Computed values

[HSE06] monoclinic HfO2 (P21/c, #14), interstitial Ti atom, charge +1, spin 1/2, about Ci symmetry, nucleus: Hf with 7 O at 2.03 to 2.24 Å, 3.3 Å from the atom with the most spin, mean of 2 alike (remark: hardly checked against measurements for such a metal; the isotropic part lacks core polarization): ¹⁷⁷Hf Fermi contact hyperfine interaction = 2.45 MHz, dipolar ¹⁷⁷Hf hyperfine coupling constant T (A∥ = a_iso + 2T) = 0.17 MHz